Calculated properties

Q: What does DFT-PBEsol give for Ga$_{3}$AlIn$_{2}$Sb$_{3}$As$_{3}$ in P1, no. 1?
A: The mixing enthalpy with respect to Pmm2 GaInSbAs and Pmm2 GaAlSbAs is 1.070 meV per atom.